First-principles data

1. Sr2Pt2Sn (P-1), Zr substituting for Sr, 1 in 12: HSE06 hybrid DFT DOS near EF (about ±0.4 eV) 0.416 states/eV per atom
2. Cs2PdTeSe (Pmc21): AM05 V/N 35.1 Å³ per atom
3. Cs2NiP2S6 (#14), Ba substituting for Cs, 1/8 substitution: DSH (remark: doubtful) theoretical maximum bandgap in the neighbourhood of the Fermi energy 2.487 eV
4. La2Ti2SiO9 (#12), Ca substituting for La (19-fold site), 1/4 substitution: HSE06 hybrid DFT (remark: doubtful) theoretical maximum bandgap in the neighbourhood of the Fermi energy 2.260 eV
5. Pd3AuSb8 (R-3), (0001) surface, 3.8 Å film: HSE06 hybrid DFT (remark: doubtful) workfunction 4.25 eV
6. NaRhS2(10-10) surface (#164), 9.3 Å thick: DFT (PBEsol) E_surf 0.85 J/m²
7. AgZn2GaO4(100) surface (#121), 9.6 Å thick: SevenNet-0 (machine-learned potential) E_surf 1.02 J/m²
8. ScSiSe3, Tl substituting for Si in a sheet, 1/8 substitution: r2SCAN+D3(BJ) IP 5.95 eV
9. WSeTe, Ga substituting for W in a sheet, Ga doping level: 6.25%: r2SCAN meta-GGA DOS near EF (about ±0.4 eV) 0.220 states/eV per atom
10. AuBi2F12 (#2): HISS+SOC DOS near EF (about ±0.4 eV) 0.154 states/eV per atom
11. Cs2MnI6 (Fm-3m): r2SCAN meta-GGA bulk modulus B0 11 GPa
12. Zr2NiAl8 (P4/mmm), Co substituting for Ni, 1 in 4: SevenNet-l3i5 (machine-learned potential) ΔE_sub 0.03 eV
13. La8AsP2NS3 (C2/m): GAM V/N 28.6 Å³ per atom
14. TaSnPtS6, neutral S vacancy (next to 1 Pt and 2 Sn) in a sheet, 27-atom cell: rev-vdW-DF2 DOS near EF (about ±0.4 eV) 0.255 states/eV per atom
15. ordered BaHf0.5Zr0.5O3 (#225), neutral native Hf interstitial, 40-atom cell, μi = μi(pure element): PET-OMat-S (machine-learned potential) E_form 7.63 eV
16. Pt2Cu2Al (#166), neutral Cu on the Al site, supercell of 35 atoms: r2SCAN meta-GGA average displacement of first-nearest-neighbor atoms away from the defect site -0.014 Å, maximum host-atom displacement 0.035 Å
17. ordered Sc0.75In0.25N(100) surface (#59), 8.0 Å thick: HSE06 hybrid DFT electron affinity 3.55 eV
18. SrBeAsH(11-20) surface (#156), 9.9 Å thick: DFT (PBEsol) electron affinity 3.08 eV
19. MnCr2TeO8(100) surface (#65), 9.5 Å thick: HLE17 (remark: not the ground state; doubtful: the run may have ended in a false, metastable or unconverged electronic or spin state) workfunction 7.27 eV
20. Au4Ag5InSn2 (#156), neutral Ag on the In site, 48-atom cell, μi = μi(pure element): MS-PBEl (remark: doubtful: it includes the strain energy of another functional's geometry) E_form -0.16 eV
21. Heusler LiRhGa2, Pd substituting for Rh, 1/8 substitution: r2SCAN+rVV10 DOS near EF (about ±0.4 eV) 0.345 states/eV per atom
22. Au5Cu(10-10) surface (#189), 4.2 Å thick: HSEsol workfunction 5.38 eV
23. Fe4Se3S3 (R32): r2SCAN meta-GGA (remark: doubtful) formation energy -0.28 eV/atom
24. InGeGaTe3 (P3m1), Zn substituting for Ga, 1 in 4: DFT-LDA (remark: doubtful: it includes the strain energy of another functional's geometry) ΔE_sub 0.28 eV
25. ScNbAs (#129), Ti substituting for Sc, 1/8 substitution: PET-OMAD-S (machine-learned potential) ΔE_sub 0.66 eV
26. Ba2TlNbO6 (#148), neutral Tl on the Ba site, supercell of 30 atoms: r2SCAN meta-GGA average displacement of first-nearest-neighbor atoms away from the defect site 0.023 Å, maximum host-atom displacement 0.294 Å
27. NbPt9Zn2 (#123), Al substituting for Zn, 1/4 substitution: r2SCAN meta-GGA DOS near EF (about ±0.4 eV) 0.537 states/eV per atom
28. MnHfF6 (#225), neutral Mn on the Hf site, supercell of 32 atoms: HISS theoretical HOMO-LUMO energy gap ΔEHL 2.542 eV, total spin magnetic moment of the cell 23 μB, maximum site-projected spin moment 4.493 μB
29. BaNbP2O8 (#164), Si substituting for P, Si doping level: 16.7%: r2SCAN meta-GGA DOS near EF (about ±0.4 eV) 0.340 states/eV per atom
30. TaW2Mo4 (#107): HSE06 hybrid DFT DOS near EF (about ±0.2 eV) 0.275 states/eV per atom
31. BaLaNO (#160), neutral Ba on the La site, supercell of 28 atoms: r2SCAN meta-GGA total spin magnetic moment of the cell 1 μB, maximum site-projected spin moment 0.174 μB
32. ordered Hf0.5Zr1.5Ni3 (#8): HSE06 hybrid DFT V/N 15.1 Å³ per atom